DFT results

According to rev-vdW-DF2, the reaction Ru(C6H6)(chd)* → Ru(chd)* + C6H6* on Ru(10-15) precovered with 1.2 chd per nm² (1.69 nm² cell, chd: 1,3-cyclohexadiene) (remark: DFT didn't follow the whole path) has a TS Ru···C distance (bond cleavage) of 2.38 angstrom, a transition-state imaginary-mode wavenumber with immobile slab atoms, sign dropped of 209 cm^-1, a Bader charge on the adsorbate in the transition state (net) of -0.50 e and an E_ZPE(TS) − E_ZPE(IS) of -0.02 eV.